Computed values

a free-standing (111) slab of polar orthorhombic (Pca21) HfO2 with 6 cation layers (c as the polar axis, negative surface decorated with H⁺ and positive surface with OH⁻, 2 of each per 1×2 cell of area 90 Å²) was studied in r2SCAN on r2SCAN+rVV10 geometries (remark: not checked against measurements), where its specific surface energy (mean of both faces, relative to the crystal and free H2O at 0 K) equals 1.06 J/m^2, its ΔE vs. bulk m-phase (P21/c) and free H2O at 0 K equals 308.9 meV per cation, its E_rel of the parent crystal (reference: bulk monoclinic P21/c) equals 61.7 meV per cation and its E_ads per charge pair put on the faces of the bare film by taking up H2O (negative if favourable) equals -2.689 eV. a free-standing (100) film of 6 cation layers cut from antipolar orthorhombic (Pbca) Hf0.5Zr0.5O2 (indexed on a 10.0 × 5.2 × 5.1 Å cell, Hf and Zr in alternate planes, 2×1 cell, bare) was studied in r2SCAN+rVV10 (remark: not checked against measurements), where its specific surface energy (mean of both faces) equals 2.10 J/m^2, its energy with respect to the bulk monoclinic (P21/c) phase equals 600.3 meV per cation, its E_rel of the parent crystal (reference: bulk monoclinic P21/c) equals 21.6 meV per cation and its vacuum-level difference ΔE_vac between the two sides (absolute value) equals 0.00 eV. a vacuum-separated ZrO2 (100) slab containing 6 cation planes and constructed from the antipolar orthorhombic structure (space group Pbca) (hkl in the 10.1 × 5.3 × 5.1 Å cell setting, 2 H2O/27 Å² adsorbed on each face) was studied in LDA on r2SCAN+rVV10 geometries (remark: the same calculation in r2SCAN+rVV10 missed its lab check), where its specific surface energy (mean of both faces, relative to the crystal and free H2O at 0 K) equals -0.42 J/m^2 and its total-energy change on adsorption per H2O added to the pristine slab (negative if stabilizing) equals -1.983 eV.